We ran r2SCAN on tetragonal Ir2 La1 Sb1 Sn1 (P4/nmm) and found that its unscreened plasma energy of the conduction electrons is 3.37 eV, its lowest unscreened intraband plasma energy over electric-field directions is 1.79 eV, its lowest plasmon energy is 15.75 eV, its solar absorptance of an opaque sample is 48 %, its luminous transmittance T_lum for a 10 nm thin film is 30 % and its energy width ΔE of the hyperbolic window is 0.00 eV.
We ran r2SCAN on orthorhombic Ag1 Cr1 S4 Zr1 (Imma) and found that its electron effective mass is 0.56 m0.
When orthorhombic Mg1 O4 Pt1 Zn1 (Imma) is calculated with r2SCAN, the bulk modulus divided by modulus of rigidity is 2.49, the v_l is 5.76 km s⁻¹, the sound velocity v_T (shear mode) is 2.95 km s⁻¹, the mean sound velocity v_m is 3.30 km s⁻¹, the θ_D is 442 K and the minimum lattice contribution to the thermal conductivity is 1.3 W m-1 K-1.
We ran r2SCAN on ZrPd3Au2 (Cmmm) and found that its ⟨q_Bader⟩(Zr) is 1.86 e, its ⟨q_Bader⟩(Pd) is -0.32 e and its ⟨q_Bader⟩(Au) is -0.45 e.
We ran r2SCAN on MgNiPd4Ga2 (P4/mmm) and found that its optical absorption per unit volume of a small spherical particle in water between 400 and 700 nm is 19 μm²/μm³ and its optical absorption per unit volume of a small spherical particle in water between 700 and 1350 nm is 3.3 μm²/μm³.
When tetragonal Al1 Ga2 Ti2 (P4/m) is calculated with r2SCAN, the Al 3p orbital occupancy per atom is 2.1 and the normalized first moment of the occupied Al 3p projected density of states about E_F is -3.71 eV.
We ran r2SCAN on YAgGa2Al (I-4m2) and found that its absolute value of the nuclear quadrupole coupling constant of gallium is 2.25 MHz, its position of the highest-frequency peak in the gallium NQR spectrum is 1.17 MHz, its aluminum electric field gradient (V_zz) is -1.07 ×10²¹ V/m², its asymmetry parameter of the electric field gradient at Al is 0.00, its absolute value of the nuclear quadrupole coupling constant of aluminum is 3.80 MHz and its position of the highest-frequency peak in the aluminum NQR spectrum is 1.14 MHz.
When Ti2TaB6 (P6/mmm) is calculated with r2SCAN, the interband imaginary permittivity ε″ at 0.5 eV is 13, the interband imaginary permittivity ε″ at 0.75 eV is 20, the interband imaginary permittivity ε″ at 1 eV is 22, the interband imaginary permittivity ε″ at 1.25 eV is 20, the interband imaginary permittivity ε″ at 1.5 eV is 19 and the interband imaginary permittivity ε″ at 2 eV is 18.
We ran r2SCAN on orthorhombic Au5 Ni1 (Cmmm) and found that its partial DOS of Ni 3d states at E_F per eV and Ni atom is 1.22 and its partial DOS of Au 5d states at E_F per eV and Au atom is 0.10.
When hexagonal Hf6 Ir1 Sb2 (P-62m) is calculated with r2SCAN, the first-neighbor distance r(Hf–Ir) is 2.65 Å and the first-neighbor distance r(Hf–Sb) is 2.97 Å.
When Nb2C (Pnnm) is calculated with r2SCAN, the unscreened plasma energy of the conduction electrons is 3.85 eV, the lowest unscreened intraband plasma energy over electric-field directions is 3.74 eV, the lowest plasmon energy is 21.82 eV, the solar absorptance of an opaque sample is 45 %, the luminous transmittance T_lum for a 10 nm thin film is 21 % and the energy width ΔE of the hyperbolic window is 0.00 eV.
We ran r2SCAN on triclinic Cr2 Na2 O7 (P-1) and found that its rigidity modulus is 11.3 GPa, its elastic modulus is 29.4 GPa, its Poisson's ratio σ is 0.30, its ρ is 2.78 g/cc, its incompressibility K is 22.5 GPa and its universal elastic anisotropy index is 4.1. In experiments on it, the density is 2.52 g/cm³ (286 K).
We ran r2SCAN on monoclinic Br2 F4 Ir1 K2 (C2/m) and found that its m_h at 18° to the (001) plane normal is 1.9 m0, its hole effective mass along [010] is 3.9 m0 and its m_h* (18° from a) is 12 m0.
We ran r2SCAN on hexagonal Al1 C2 Cr4 In1 (P-6m2) and found that its enthalpy of formation is -0.04 eV atom⁻¹.
When hexagonal In3 Ir2 Zr3 (P-62m) is calculated with r2SCAN (remark: metallic, and in good metals electrons carry most of the heat), the electronic thermal conductivity LσT at 300 K (Wiedemann–Franz) is 27 W m-1 K-1, the bulk modulus divided by modulus of rigidity is 2.18, the v_l is 4.61 km s⁻¹, the sound velocity v_T (shear mode) is 2.46 km s⁻¹, the mean sound velocity v_m is 2.75 km s⁻¹, the θ_D is 300 K and the minimum lattice contribution to the thermal conductivity is 0.72 W m-1 K-1.
When trigonal Ca1 Cd1 Cl6 Mg1 (P-31c) is calculated with r2SCAN+rVV10, the first-neighbor distance r(Mg–Cl) is 2.50 Å, the first-neighbor distance r(Cd–Cl) is 2.62 Å and the first-neighbor distance r(Ca–Cl) is 2.75 Å.